α-cristobalite SiO2(101) surface with a single-silanol density of 4.9 nm⁻², reaction Hf-O-H* + LaCp3 → Hf-O-La(C5H5)2* + CpH (next cycle's ligand exchange; following O-H* + HfCl4 → O-HfCl3* + HCl and then O-HfCl3* + H2O → O-HfCl2(OH)* + HCl and then O-HfCl2(OH)* + H2O → O-HfCl(OH)2* + HCl and then O-HfCl(OH)2* + H2O → O-Hf(OH)3* + HCl; the grafted Hf is bonded to one O and one OH of the surface), periodic surface cell, 1.63 nm² | r²SCAN+rVV10 | transition-state Bader charge of the reacting O atom: -1.25 e | transition-state Bader charge of the reacting H atom: 0.38 e | transition-state Bader charge of the reacting La atom: 1.93 e